First-principles data

HSE06 hybrid DFT predicts that a pair made of the Mg vacancy and a Ti-for-Mg substitution in MgO in Fm-3m, no. 225 (charge -2, spin 1, about C2v symmetry, nucleus: O with 6 Mg at 2.10 to 2.12 Å, 4.76 Å from the atom with the most spin, mean of 4 alike) has an isotropic ¹⁷O hyperfine coupling a of -0.31 MHz, an axial ¹⁷O hyperfine coupling b (A∥ = a + 2b) of -0.12 MHz, a quadrupole coupling eQVzz/h of ¹⁷O of 0.08 MHz and a net spin on the atom (in its Voronoi cell) of 0.001 electrons.